* orthorhombic TaMoS4 [No. 51], two-dimensional structure, 3 layers: vdW-DF3-opt2 E_vac − E_F 6.23 eV
* Si2Se, two-dimensional structure: SCAN ionisation energy 4.97 eV
* chalcopyrite CuAlSe2, titanium substitutional on copper, 1 in 10: r2SCAN+D3(BJ) (remark: doubtful: the moment doesn't fit the electron count, so bands are partly filled on this k-mesh) total magnetic moment per cell 2.69 μ_B, maximum local spin moment 1.726 μ_B
* monoclinic In5GaP5As [No. 8], aluminum substitutional on indium (site 1 of 5), 1 in 15: r2SCAN unit-cell edge length a 15.33 angstrom, b-axis lattice constant 4.112 angstrom, lattice parameter c 9.838 angstrom, ⟨d⟩ from the doped site to its 4 NNs 2.393 angstrom, volume change per atom -1.317 %